First-principles data

m-hafnium oxide, osmium-for-hafnium substitution, charge +2, spin 1, about C1 symmetry, nucleus: Hf with 7 O at 2.02 to 2.23 Å, 3.44 Å from the atom with the most spin
functional: HSE
remark: hardly checked against measurements for such a metal; the isotropic part lacks core polarization
isotropic hyperfine coupling constant of ¹⁷⁷Hf: 8.30 MHz
dipolar ¹⁷⁷Hf hyperfine coupling constant T (A∥ = a_iso + 2T): 0.86 MHz